{"formula": "alpha-NaAlO2", "sg": "R-3m", "xc": "r²SCAN0", "theoretical E_g [eV]": 8.33}
{"formula": "RbAuI2", "sg": "I4/mcm", "xc": "r²SCAN+rVV10", "total magnetic moment per atom [μB/atom]": 0.00}
{"formula": "LuPd2Si", "sg": "Pnma", "xc": "r2SCAN", "atomic volume [Å3/atom]": 16.9}
{"formula": "trigonal U7As2N10", "sg": "No. 164", "xc": "r2SCAN", "total magnetic moment per atom [μB/atom]": 0.32}
{"formula": "cubic InBiCs2F6", "sg": "No. 225", "xc": "HSE06", "theoretical smallest valence-to-conduction band separation at the same k-point [eV]": 2.89}
{"formula": "tetragonal WOCl3", "sg": "No. 136", "xc": "HSE06", "theoretical smallest valence-to-conduction band separation at the same k-point [eV]": 1.08}
{"formula": "NaCuO2", "sg": "Cmcm", "xc": "r²SCAN+rVV10", "total magnetic moment per atom [μB/atom]": 0.00}
{"formula": "KAuS", "sg": "Cmcm", "xc": "HSE06 with spin-orbit coupling", "theoretical E_g [eV]": 2.83}
{"formula": "ScCrSi2S6", "sg": "P2/c", "xc": "PBE", "atomic volume [Å3/atom]": 23.2}
{"formula": "CsCoFeO4", "sg": "I-4", "xc": "r²SCAN+U+rVV10", "atomic volume [Å3/atom]": 19.4}
{"formula": "monoclinic GaO", "sg": "No. 11", "xc": "r2SCAN", "heat of formation [eV per atom]": -1.60}
{"formula": "rhombohedral Li3SbS3", "sg": "No. 161", "xc": "PBE", "heat of formation [eV per atom]": -0.96}